{"compound": "Ba2CN2I2", "space_group": "C2/m", "method": "vdW-DF-C09", "CBM effective mass [mₑ]": 0.88}
{"compound": "ScZnGaO4", "space_group": "Imma", "method": "r2SCAN", "CBM effective mass [mₑ]": 0.31}
{"compound": "PbLaKSeTe2", "space_group": "Cmcm", "method": "PBEsol", "remark": "doubtful", "CBM effective mass [mₑ]": 1.04}
{"compound": "strontium pyrotantalate (Sr2Ta2O7)", "space_group": "C2/m", "method": "r2SCAN", "remark": "doubtful", "CBM effective mass [mₑ]": 2.10}